First-principles data

| crystal | case | functional | remark | reaction energy with each species adsorbed separately [eV] |
|---|---|---|---|---|
| reaction Ru(cyclo[C(CH(CH2)(CH3))CHCHC(CH3)CHCH])(chd)* → Ru(chd)* + cyclo[C(CH(CH2)(CH3))CHCHC(CH3)CHCH]* on Ru(10-15) | chd: 1,3-cyclohexadiene | rev-vdW-DF2 | this method puts whole depositions too far uphill | -1.06 |
| *(CH3)3CNH2 + *O → *(CH3)3CNH + *OH on Mo(110) | - | rev-vdW-DF2 | not checked against measurements | 0.24 |